compound, symmetry, case, functional, remark, result
TaMoFe4, F-43m, "neutral Mo vacancy, 24-atom cell", DFT (PBEsol), -, N(E) within ~0.4 eV of EF 1.290 states/eV per atom; spin polarization near EF 2.14 %; total magnetic moment per cell 18 μB; largest local spin magnetic moment μ_spin 1.248 μB
Au₄In₅Sn₃, "Cm, #8", "Al atom occupying an In lattice site (Al_In) (site 3 of 5), site fraction 1/15", r²SCAN+SOC, -, N(E) within ~0.4 eV of EF 0.320 states/eV per atom
Co₂Ag₂Cu, "R3m, #160", -, DFT (r2SCAN), -, N(E) within ~0.4 eV of EF 0.504 states/eV per atom; spin polarization near EF -48.62 %; largest local spin magnetic moment μ_spin 2.021 μB
ScRhNiZn, "F4̄3m, #216", "neutral Zn-on-Sc antisite (Zn_Sc), 32-atom simulation cell", r²SCAN+rVV10, -, N(E) within ~0.4 eV of EF 0.370 states/eV per atom
Y₃Al₄Ge₂, "P31m, #157", "Sb atom occupying a Ge lattice site (Sb_Ge), site fraction 1/6", hybrid DFT (HSE06), -, N(E) within ~0.4 eV of EF 0.330 states/eV per atom
Pd₆AuSn₁₂, "R3̄, #148", -, optB86b-vdW, doubtful, N(E) within ~0.4 eV of EF 0.482 states/eV per atom
Hf₅Pt₃, "P6₃/mcm, #193", "neutral Hf monovacancy (V_Hf) (5-fold site), 32-atom simulation cell", hybrid DFT (HSE06), -, N(E) within ~0.4 eV of EF 0.652 states/eV per atom
Ta₃Mo₅, "P4/mmm, #123", "W atom occupying a Mo lattice site (W_Mo) (next to 2 Mo and 6 Ta), site fraction 1/20", DFT (PBEsol), -, N(E) within ~0.4 eV of EF 0.568 states/eV per atom
YWO₄, "Cmmm, #65", "neutral O monovacancy (V_O) (3-fold site), 24-atom simulation cell", HSEsol+SOC, -, N(E) within ~0.4 eV of EF 0.118 states/eV per atom
PtPd₈, "I4/mmm, #139", "neutral Pd monovacancy (V_Pd) (next to 10 Pd and 2 Pt), 27-atom simulation cell", hybrid DFT (HSE06), -, N(E) within ~0.4 eV of EF 1.230 states/eV per atom
PtZnCo₇, "Imm2, #44", -, DFT (r2SCAN), -, N(E) within ~0.4 eV of EF 0.787 states/eV per atom; spin polarization near EF -68.13 %; largest local spin magnetic moment μ_spin 1.880 μB
ZrRhNiIn, "F4̄3m, #216", "Cd atom occupying an In lattice site (Cd_In), site fraction 1/8", DFT (LDA), -, N(E) within ~0.4 eV of EF 0.783 states/eV per atom
Y₂FeCo₃Si₄, "P4̄m2, #115", -, DFT (PBEsol), -, N(E) within ~0.4 eV of EF 0.604 states/eV per atom
NbWCo₄, "P3̄m1, #164", "Zr atom occupying a Nb lattice site (Zr_Nb), site fraction 1/6", OFR2, -, N(E) within ~0.4 eV of EF 1.500 states/eV per atom
AuNiBi, F-43m, "Ag substituting for Ni, 1 in 8", hybrid DFT (HSE06), -, N(E) within ~0.4 eV of EF 0.327 states/eV per atom
Ir₂CuZn, "P4mm, #99", "neutral Zn-on-Ir antisite (Zn_Ir) (next to 4 Cu and 8 Ir), 32-atom simulation cell", DFT (r2SCAN), -, N(E) within ~0.4 eV of EF 0.625 states/eV per atom
IrRh₃, "I4/mmm, #139", -, OFR2, -, N(E) within ~0.4 eV of EF 1.219 states/eV per atom
Nb2WSe2S4, Cm, -, DFT (r2SCAN), -, N(E) within ~0.4 eV of EF 0.318 states/eV per atom
Rh2Ag3AuZn6, I4mm, -, HSE03, -, N(E) within ~0.4 eV of EF 0.215 states/eV per atom; formation energy referenced to the P4/mmm phases of RhAu₂Zn₃ and RhAg₂Zn₃ -6.819 meV per atom
AuHf, P4/nmm, -, vdW-DF-cx, -, N(E) within ~0.4 eV of EF 0.495 states/eV per atom
V₁₂AuGa₃, "Pmmm, #47", -, hybrid DFT (HSE06), -, N(E) within ~0.4 eV of EF 0.891 states/eV per atom
Np₄AsP₃, "Im3̄m, #229", -, DFT (r2SCAN), -, N(E) within ~0.4 eV of EF 0.990 states/eV per atom; spin polarization near EF 88.92 %; largest local spin magnetic moment μ_spin 3.689 μB
Ti₂WGe₂, "P4/mbm, #127", -, DFT (LDA), -, N(E) within ~0.4 eV of EF 0.464 states/eV per atom
AuAg5In2, Pbam, "Cu substituting for Ag (site 3 of 3), 1 in 20", hybrid DFT (HSE06), -, N(E) within ~0.4 eV of EF 0.246 states/eV per atom